Computed values

Task: estimate the RPA@r2SCAN result for RuTaO4 [Cmmm, no. 65].
Answer: formation energy from the elements -2.0 eV per atom

Q: What does optB88-vdW give for TiNbMoCu5 [P4/mmm]?
A: The electronic density of states near the Fermi level (within about 0.2 eV) is 0.852 states/eV per atom.

Q: What does r2SCAN+rVV10 give for TlOsOCl4 [C2/m, no. 12] ((100) plane strained biaxially by +2%) (remark: without LO-TO splitting)?
A: The ω_max(Γ) is 648 cm-1.

Q: What does r2SCAN+rVV10 give for potassium hexafluorotantalate [Fm-3m, no. 225]?
A: The cell volume per atom is 23 Å³ per atom.